DFT results

| Crystal | Space group | System | Functional | Remark | Result |
|---|---|---|---|---|---|
| KAuTe | P63/mmc, hexagonal | point defect Pb_{Au}, 12.5% Pb | DFT-PBEsol | doubtful: the moment doesn't fit the electron count, so bands are partly filled on this k-mesh | M_tot per cell 0.556 Bohr magnetons; highest spin magnetic moment among all atomic sites 0.134 Bohr magnetons |
| Na2PbI4 | Cmmm, orthorhombic | point defect Ga_{Pb}, 1 in 4 | rMS-RPBEl | - | M_tot per cell 1.002 Bohr magnetons; highest spin magnetic moment among all atomic sites 0.323 Bohr magnetons |
| Al2BP2As | I-4m2, tetragonal | point defect Ge_{B}, 1 in 5 | PBEsol+D3 | doubtful | M_tot per cell 0.170 Bohr magnetons; highest spin magnetic moment among all atomic sites 0.016 Bohr magnetons |
| Fr2CuF6 | Fm-3m, cubic | point defect Ag_{Cu}, 1 in 4 | DFT-r2SCAN | doubtful | M_tot per cell 4 Bohr magnetons |
| chalcopyrite cadmium silicon arsenide | I-42d, tetragonal | point defect Hf_{Cd}, 1 in 10 | MGGAC | - | M_tot per cell 2 Bohr magnetons; highest spin magnetic moment among all atomic sites 0.856 Bohr magnetons |
| GaAl2BAs4 | Pmm2 | neutral As-on-Al antisite, 64-atom cell | r²SCAN+D4 | - | M_tot per cell 0.000 Bohr magnetons; highest spin magnetic moment among all atomic sites 0.000 Bohr magnetons |
| Fr2RbGaF6 | Fm-3m | Ge substituting for Ga, 1 in 4 | SCAN+rVV10 | - | M_tot per cell 0.998 Bohr magnetons; highest spin magnetic moment among all atomic sites 0.405 Bohr magnetons |
| iodine (I) | Cmcm, orthorhombic | point defect Se_{I} (site 2 of 2), 1 in 32 | r²SCAN+D3(BJ) | - | M_tot per cell 1 Bohr magnetons; highest spin magnetic moment among all atomic sites 0.350 Bohr magnetons |
| TaIrCo4 | F-43m | Rh substituting for Co, 1 in 16 | DFT-HSE06 | - | M_tot per cell 30.95 Bohr magnetons; highest spin magnetic moment among all atomic sites 2.137 Bohr magnetons |
| Sr2HfTiO6 | C2/m, monoclinic | point defect Ta_{Ti}, 1 in 4 | DFT-PBEsol | doubtful | M_tot per cell 0.382 Bohr magnetons; highest spin magnetic moment among all atomic sites 0.083 Bohr magnetons |
| ZnFePO5 | P-1, triclinic | neutral point defect V_{O} (site 4 of 5), 32-atom cell | DFT-PBEsol | doubtful: the moment doesn't fit the electron count, so bands are partly filled on this k-mesh | M_tot per cell 1.089 Bohr magnetons; highest spin magnetic moment among all atomic sites 3.499 Bohr magnetons |
| 3R β-CuCNS | - | point defect Sn_{Cu}, 1 in 8 | DFT-r2SCAN | - | M_tot per cell 1 Bohr magnetons |
| Li4ZnN2 | R-3m, rhombohedral | neutral point defect Li_{Zn}, 28-atom cell | DFT-PBEsol | doubtful | M_tot per cell 0.436 Bohr magnetons; highest spin magnetic moment among all atomic sites 0.069 Bohr magnetons |
| cubic perovskite barium zirconate | - | point defect Cr_{Zr}, 12.5% Cr | PBEsol+U | - | M_tot per cell 2 Bohr magnetons; highest spin magnetic moment among all atomic sites 2.286 Bohr magnetons |
| CrRuFeGe | R3m, rhombohedral | neutral point defect Cr_{Fe}, 32-atom cell | DFT-PBEsol | doubtful: the moment doesn't fit the electron count, so bands are partly filled on this k-mesh | M_tot per cell 0.814 Bohr magnetons; highest spin magnetic moment among all atomic sites 1.941 Bohr magnetons |
| La2Y2Sc2O9 | Cm | Ti substituting for Y (5-fold site), 1 in 4 | DFT-r2SCAN | - | M_tot per cell 1 Bohr magnetons; highest spin magnetic moment among all atomic sites 0.078 Bohr magnetons |